Computed values

Si vacancy near the interface of SiO2 on 4H-SiC(11-20), 3.8 Å into the 4H-SiC from interface 2, at a site bonded to 4 C by hybrid DFT (HSE06) (remark: one site in one model; the defect moves or rebonds away from this site) → net spin moment of the cell at charge 0 2 μ_B, shortest C-C distance across the vacancy in charge state 0 1.56 Å, maximum on-site spin moment from Hirshfeld partitioning, on C, charge state 0 0.49 μ_B